{"compound": "InSb", "space_group": "F-43m", "method": "DFT (PBEsol)", "lattice constant a [Å]": 6.518, "lab value": "a = 6.48 Å (300 K)"}
{"compound": "Pca2₁ HfO2 with 6.25% Nd on cation sites, compensated by vacancies on 1.56% of O sites", "system": "(111) epitaxial film, -2% biaxial strain, alloy modeled by one Hf30Nd2O63 SQS", "method": "r2SCAN meta-GGA", "remark": "not checked against measurements", "a [Å]": 5.227, "b lattice parameter [Å]": 5.030, "c-axis lattice parameter [Å]": 5.088}
{"compound": "wurtzite AlN with Ca on 16.7% of the cation sites and Ti on 16.7% of the cation sites", "system": "(0001) film at +2% biaxial strain, one quasi-random Al32Ca8Ti8N48 cell", "method": "DFT (PBEsol)", "remark": "not checked against measurements", "a [Å]": 3.320, "c-axis lattice parameter [Å]": 4.982}
{"compound": "layered hexagonal (held flat) AlN with Sc on 33.3% of the cation sites, with the dopants filling whole columns along c", "system": "stress-free, Al32Sc16N48 cell", "method": "r2SCAN meta-GGA", "a [Å]": 3.424, "c-axis lattice parameter [Å]": 4.325}
{"compound": "RP-structured Sr2TiO4", "system": "I4/mmm, zero stress, ideal RP cell axes, a ≤ b", "method": "DFT-LDA", "remark": "this method missed its lab check", "lattice constant a [Å]": 3.834, "b-axis lattice constant [Å]": 3.834, "c-axis lattice constant [Å]": 12.378, "V_f.u. [Å3]": 90.99}
{"compound": "phosphorus-substituted Al0.67Sc0.33N in the wurtzite structure at an anion-site concentration of 4.17%", "system": "cell and ions relaxed to zero stress, single Al32Sc16P2N46 SQS cell", "method": "r2SCAN meta-GGA", "remark": "not checked against measurements", "a [Å]": 3.291, "c-axis lattice parameter [Å]": 5.070}
{"compound": "wurtzite GaN with Gd on 25% of the cation sites", "system": "stress-free, one quasi-random Ga36Gd12N48 cell", "method": "DFT (PBEsol)", "remark": "not checked against measurements", "a [Å]": 3.349, "c-axis lattice parameter [Å]": 5.304}
{"compound": "(Nb, N) co-substituted perovskite CaTiO3 (1 Nb on Ti sites and 1 N on O sites per 8 formula units)", "system": "minimum-energy configuration among those sampled, fully optimized, P1 symmetry, a ≤ b ≤ c in pseudocubic notation", "method": "r2SCAN+rVV10", "remark": "not checked against measurements", "lattice constant a [Å]": 3.814, "b-axis lattice constant [Å]": 3.823, "c-axis lattice constant [Å]": 3.850, "V_f.u. [Å3]": 56.14, "average bond angle at the anions bridging octahedra [degrees]": 153.6, "maximum absolute deviation of the lattice angles α, β, γ from 90° [degrees]": 1.0}
{"compound": "polar Pca2₁ HfO2 with cation-site fractions of 6.25% In and 6.25% Ta", "system": "cell and ions relaxed to zero stress, single Hf28In2Ta2O64 SQS cell", "method": "DFT-LDA", "remark": "not checked against measurements", "a [Å]": 5.184, "b lattice parameter [Å]": 4.974, "c-axis lattice parameter [Å]": 5.000}
{"compound": "zinc blende GaN with Zn on 8.33% of the cation sites and Hf on 8.33% of the cation sites", "system": "stress-free, one quasi-random Ga40Zn4Hf4N48 cell", "method": "DFT (PBEsol)", "remark": "not checked against measurements", "a [Å]": 4.540}
{"compound": "CaHfO3 crystallized in a perovskite lattice", "system": "epitaxial (111) film, -2% in-plane biaxial strain, P21/c symmetry, axes a_pc ≤ b_pc ≤ c_pc", "method": "r2SCAN+rVV10", "remark": "not checked against measurements", "lattice constant a [Å]": 3.921, "b-axis lattice constant [Å]": 3.968, "c-axis lattice constant [Å]": 3.968, "V_f.u. [Å3]": 61.67, "average bond angle at the anions bridging octahedra [degrees]": 145.4, "maximum absolute deviation of the lattice angles α, β, γ from 90° [degrees]": 2.0}
{"compound": "(Zn, Ta)-codoped w-GaN with Zn on 16.7% and Ta on 8.33% of cation sites", "system": "cell and ions relaxed to zero stress, single Ga36Zn8Ta4N48 SQS cell", "method": "r2SCAN+rVV10", "remark": "not checked against measurements", "a [Å]": 3.214, "c-axis lattice parameter [Å]": 5.204}
{"compound": "SrTiO3 (perovskite, 4 f.u. cell, 3 Ba in place of Sr)", "system": "lowest arrangement found, (001) film at 0% biaxial strain, space group Pm, pseudocubic axes a ≤ b", "method": "DFT-LDA", "remark": "not checked against measurements; for one orientation of the dopants", "lattice constant a [Å]": 3.925, "b-axis lattice constant [Å]": 3.925, "c-axis lattice constant [Å]": 3.923, "V_f.u. [Å3]": 60.42, "average bond angle at the anions bridging octahedra [degrees]": 175.0, "maximum absolute deviation of the lattice angles α, β, γ from 90° [degrees]": 0.1}
{"compound": "anatase-type TiO2 doped with 1 Ti-site In and 1 O-site F per 8 formula units", "system": "lowest arrangement found, stress-free, space group Cmm2, the ideal anatase cell's axes a ≤ b", "method": "r2SCAN+rVV10", "remark": "not checked against measurements", "lattice constant a [Å]": 3.782, "b-axis lattice constant [Å]": 3.797, "c-axis lattice constant [Å]": 9.919, "V_f.u. [Å3]": 35.61}
{"compound": "TiO2/GeO2 superlattice (rutile phase, (101) stacking)", "system": "bilayer period of 1 + 1 cation planes, zero-stress P21/c phase, directions indexed as in ideal rutile", "method": "DFT (PBEsol)", "remark": "not checked against measurements", "lattice constant a [Å]": 4.488, "b-axis lattice constant [Å]": 4.493, "c-axis lattice constant [Å]": 2.943, "V_f.u. [Å3]": 29.67, "maximum absolute deviation of the lattice angles α, β, γ from 90° [degrees]": 0.3}
{"compound": "Be-substituted wurtzite ZnO (8.33% cation-site substitution)", "system": "(0001) epitaxial film, -3% biaxial strain, alloy modeled by one Zn44Be4O48 SQS", "method": "r2SCAN meta-GGA", "remark": "not checked against measurements", "a [Å]": 3.092, "c-axis lattice parameter [Å]": 5.282}
{"compound": "Ti-doped polar orthorhombic HfO2 (Pca2₁) with Ti on 12.5% of cation sites", "system": "cell and ions relaxed to zero stress, single Hf28Ti4O64 SQS cell", "method": "r2SCAN meta-GGA", "remark": "not checked against measurements", "a [Å]": 5.239, "b lattice parameter [Å]": 4.990, "c-axis lattice parameter [Å]": 5.034}
{"compound": "rutile-phase TiO2 containing 1 Ga in place of Ti and 1 Cl in place of O per 8 formula units", "system": "energetically most favorable arrangement found, stress-free monoclinic cell (Cm), referred to ideal rutile axes with a ≤ b", "method": "DFT (PBEsol)", "remark": "not checked against measurements", "lattice constant a [Å]": 4.704, "b-axis lattice constant [Å]": 4.704, "c-axis lattice constant [Å]": 2.970, "V_f.u. [Å3]": 32.77, "maximum absolute deviation of the lattice angles α, β, γ from 90° [degrees]": 4.1}
{"compound": "zinc blende ZnO co-doped with 4.17% Li and 4.17% Ga on the cation sites", "system": "cell and ions relaxed to zero stress, single Zn44Li2Ga2O48 SQS cell", "method": "r2SCAN+rVV10", "remark": "not checked against measurements", "a [Å]": 4.530}
{"compound": "polar orthorhombic HfO2 (space group Pca2₁)", "system": "(001) film, -1% epitaxial strain", "method": "r2SCAN+rVV10", "remark": "not checked against measurements", "a [Å]": 5.179, "b lattice parameter [Å]": 4.968, "c-axis lattice parameter [Å]": 5.075}
{"compound": "Mg-substituted wurtzite ZnO (33.3% cation-site substitution)", "system": "(0001) epitaxial film, +3% biaxial strain, alloy modeled by one Zn32Mg16O48 SQS", "method": "DFT-LDA", "remark": "not checked against measurements", "a [Å]": 3.301, "c-axis lattice parameter [Å]": 4.917}
{"compound": "GaN, layered hexagonal, buckling suppressed by constraint, Lu dopant on 16.7% of cation sites", "system": "cell and ions relaxed to zero stress, single Ga40Lu8N48 SQS cell", "method": "DFT-LDA", "remark": "not checked against measurements", "a [Å]": 3.381, "c-axis lattice parameter [Å]": 4.631}
{"compound": "polar orthorhombic (Pca21) ZrO2 with N on 3.12% of the anion sites and F on 3.12% of the anion sites", "system": "Zr32O60N2F2 periodic cell, no epitaxial constraint, relaxed lattice", "method": "DFT (PBEsol)", "remark": "not checked against measurements", "a [Å]": 5.258, "b lattice parameter [Å]": 5.058, "c-axis lattice parameter [Å]": 5.086}
{"compound": "(Ca, Ti)-codoped w-AlN with Ca on 8.33% and Ti on 8.33% of cation sites", "system": "(0001) epitaxial film, 0% biaxial strain, alloy modeled by one Al40Ca4Ti4N48 SQS", "method": "DFT (PBEsol)", "remark": "not checked against measurements", "a [Å]": 3.187, "c-axis lattice parameter [Å]": 5.020}